[HSE06+BSE] aluminum orthoniobate (AlNbO4) (space group No. 216), pressure: 4 GPa: energy of the lowest bright exciton = 4.210 eV, refractive index at 589 nm with excitons = 1.619
[HSE06+BSE] calcium dichloride (CaCl2) (space group No. 166): energy of the lowest bright exciton = 5.977 eV, refractive index at 589 nm with excitons = 1.811; vs experiment: CaCl2 (phase not stated): refractive index = 1.52 (orthorhombic)